Computed values

DFT-r2SCAN run on Ru [#194], Ni_Ru + O_i defect complex, 96-site cell, 1.75 Å separation, no common host neighbours, O with 3 Ru neighbours (remark: not checked against measurements) finished: binding energy (positive for attraction) = 0.745 eV
DFT-r2SCAN run on Mo [#229], complex of substitutional Cu_Mo with off-centre F_Mo, supercell with 108 lattice sites (remark: this method missed its lab check on indium's pairs in Cu and Ag; may include binding to the vacancy beside F; the interaction reaches far, so further shells and periodic images may matter) finished: binding energy of the lowest-energy configuration found (positive = attractive) = 0.556 eV
RPBE on rescaled r2SCAN geometries run on Cu [Fm-3m], Ta-Ta pair (Ta on Cu's site), 108-site supercell, 4.42 Å apart, on lattice sites 4.37 Å apart, sharing 2 host neighbours (remark: the same calculation in r2SCAN missed its lab check on indium's pairs in Cu and Ag; the interaction reaches far, so further shells and periodic images may matter) finished: binding energy (positive for attraction) = 0.195 eV
DFT-r2SCAN run on NiSi [#62], pair of nitrogen atoms substituting for nickel in off-center positions, MnP structure, 96-atom host supercell (remark: not checked against measurements; may include binding to the vacancy beside N; the two sharing one site, which wasn't tried, may be lower; the interaction reaches far, so further shells and periodic images may matter) finished: binding energy of the lowest-energy configuration found (positive = attractive) = 1.636 eV